Calculated properties

compound, system, theory, remark, result
OH-terminated α-cristobalite SiO2(101) with 4.9 single Si-OH groups per nm², "band of the antisymmetric C-H stretch of CH2 bonded to two C (2 modes per cell) at the reacting site after the step O-H* + SiMe3(NC4H8) → O-SiMe2(NC4H8)* + CH4, cell area 1.6 nm²", r2SCAN+rVV10, not checked against measurements; the product may have lower forms, IR intensity per cell with the field normal to the surface 15 km/mol
a-InGaZnO4 (6.9 OH/nm²), "band of the C-H stretch of CH bonded to two C and O (one mode per cell) at the reacting site before the step O-AlMe(OiPr)* + H2O → O-Al(OH)(OiPr)* + CH4 (earlier: AlMe2(OiPr) monomer binds at O-H and loses Me as CH4), cell area 1.2 nm²", r2SCAN+rVV10, "not checked against measurements; one small patch, and a learned potential made the glass", IR intensity per cell with the field normal to the surface 7.8 km/mol
otherwise H-covered Ge(110), "band of the Ge-H stretch of GeH bonded to three Ge (one mode per cell) beside the reacting site before the step GeH4(g) → GeH3* + H* (at two bonded surface atoms (bare Ge and bare Ge)), 1.4 nm² cell", DFT (PBEsol), not checked against measurements, IR intensity per cell with the field normal to the surface 14 km/mol
H–Si(100)(2×1) with one Si–H bond per dimer atom, "band of the C-C stretch of CH bonded to two C and Hf (mixed with the bend of CH bonded to two C and Hf; the 2nd highest in wavenumber of 3 such; 5 modes per cell) at the reacting site after the step Si-H* + Hf(MeCp)2Me(OMe) → Si-Hf(MeCp)2(OMe)* + CH4, cell area 1.2 nm²", DFT (PBEsol), "not checked against measurements; the product may have lower forms; rough, from few k-points", "absolute IR intensity A per cell (E ∥ surface, both directions summed) 21 km/mol"
H-terminated Si0.5Ge0.5(100)-(2×1) (one H per dimer atom), "band of the twist of CH2 bonded to C and N (3 modes per cell) at the reacting site after the step Si-H* + Hf(NEtMe)4 → Si-Hf(NEtMe)3* + HNEtMe, cell area 1.2 nm²", DFT (PBEsol), "not checked against measurements; one random arrangement of the alloy; the product may have lower forms; rough, from few k-points", "absolute IR intensity A per cell (E ∥ surface, both directions summed) 22 km/mol"
β-Si3N4(0001) with 6.0 NH2 and 6.0 NH per nm², "band of the symmetric N-H stretch of weakly hydrogen-bonded NH2 bonded to Si (2 modes per cell) at the reacting site after the step N-MoF5* + NH3 → N-MoF4(NH2)* + HF (earlier: MoF6 binds at N-H and loses F as HF; one surface proton had also moved), 1.5 nm² cell", r2SCAN+rVV10, not checked against measurements; the product may have lower forms, IR intensity per cell with the field normal to the surface 7.8 km/mol
bare (0001) surface of α-Al2O3, "band of the antisymmetric Si-C stretch of CH3 bonded to Si (mixed with the rock of CH3 bonded to Si; skeletal bend at Si bonded to two C, N and O; the higher in wavenumber of 2 such; one mode per cell) at the reacting site after the step SiMe2(NMe2)2 → SiMe2(NMe2)* + NMe2*, cell area 1.4 nm²", rev-vdW-DF2, "not checked against measurements; other bonds also changed, which the equation doesn't show; the product may have lower forms", IR intensity per cell with the field normal to the surface 4.9 km/mol
bare Mo(110) surface, "band of the C-H stretch of CH bonded to two C and two Mo (the higher in wavenumber of 2 such; one mode per cell) at the reacting site after the step aniline → NHPh* + H* (aniline dissociates at a bond to H), cell area 1.1 nm²", r2SCAN+rVV10, not checked against measurements; the product may have lower forms, IR intensity per cell with the field normal to the surface 0.4 km/mol
"hydroxylated monoclinic HfO2(-111), with 2.3 terminal OH and 2.3 bridging OH per nm²", "band of the antisymmetric Mo-C stretch of C bonded to Mo and O (the lower in wavenumber of 2 such; 2 modes per cell) at the reacting site after the step Mo(CO)6 → Mo(CO)5* + CO, 1.3 nm² cell", r2SCAN+rVV10, not checked against measurements; the product may have lower forms, IR intensity per cell with the field normal to the surface 2.1 km/mol
bare W(110) surface, "band of the Mo-Cl stretch of Cl bonded to Mo and W (one mode per cell) at the reacting site after the step MoCl4* → MoCl3* + Cl* (earlier: MoCl5 dissociates at its bond to Cl), cell area 1.1 nm²", r2SCAN+rVV10, not checked against measurements; the product may have lower forms, IR intensity per cell with the field normal to the surface 2.5 km/mol
bare Ru(0001) surface, "band of the antisymmetric deformation of CH3 bonded to two Ru (mixed with the umbrella of CH3 bonded to two Ru; the higher in wavenumber of 2 such; one mode per cell) at the reacting site after the step AlMe3 → AlMe2* + Me*, cell area 1.0 nm²", r2SCAN+rVV10, not checked against measurements; the product may have lower forms, IR intensity per cell with the field normal to the surface 0.1 km/mol
bare Ir(111), "band of the symmetric Si-C stretch of CH3 bonded to Si (one mode per cell) at the reacting site before the step SiMe3* → SiMe2* + Me* (earlier: SiMe3(NMe2) dissociates at its bond to NMe2), 1.0 nm² cell", DFT (PBEsol), not checked against measurements, IR intensity per cell with the field normal to the surface 6.5 km/mol
hydroxyl-terminated hexagonal La2O3(0001) with a surface OH density of 10.0 nm⁻², "band of the bend of OH bonded to two La and Mo (mixed with the Mo-O stretch of O bonded to La and Mo; the higher in wavenumber of 2 such; one mode per cell) at the reacting site after the step O-H* + MoO2Cl2 → O-MoO2Cl* + HCl, cell area 1.2 nm²", r2SCAN+rVV10, not checked against measurements; one of several forms of this termination; the product may have lower forms, IR intensity per cell with the field normal to the surface 12 km/mol